{"formula": "CsAgBiCl6", "sg": "C2", "case": "(100) surface, 3.6 Å film", "xc": "r²SCAN", "avg. NN distance rNN [Å]": 2.603, "slab thickness d between the centres of the outermost atoms [Å]": 2.951, "minimum atomic pair distance r_min [Å]": 2.378}
{"formula": "TaNb5W4Mo2", "sg": "I4mm", "xc": "MACE-MPA-0 (machine-learned potential)", "volume [A^3/atom]": 17.0}
{"formula": "monoclinic ScZrCoSi2", "sg": "C2/m", "case": "(001)-oriented surface, 8.2-Å-thick slab", "xc": "MACE-MPA-0 (machine-learned potential)", "surface formation energy [J/m²]": 1.89}
{"formula": "MgRuRhSi", "sg": "F-43m", "case": "(110) surface, 6.3 Å film", "xc": "AM05", "remark": "doubtful: it includes the strain energy of another functional's geometry", "surface formation energy [J/m²]": 2.07}
{"formula": "tetragonal BaPt2Ga2", "sg": "P4/nmm", "xc": "MACE-MPA-0 (machine-learned potential)", "remark": "without LO-TO splitting", "highest Γ-point phonon frequency [1/cm]": 172}
{"formula": "Sc3NO3", "sg": "P21/m", "case": "Cl substituting for O (site 3 of 3), 1 in 12", "xc": "GGA-PBEsol", "computed maximum gap around the Fermi energy [eV]": 1.105, "computed highest occupied to lowest unoccupied eigenvalue gap [eV]": 0.000}
{"formula": "rhombohedral Hf6Nb6Sn3Si", "sg": "R-3", "xc": "MACE-MPA-0 (machine-learned potential)", "heat of formation [eV/atom]": -0.26}
{"formula": "SrCrO4", "sg": "I41/a", "case": "(001) surface, 9.2 Å film", "xc": "r2SCAN+rVV10", "E_vac − E_CBM [eV]": 4.57}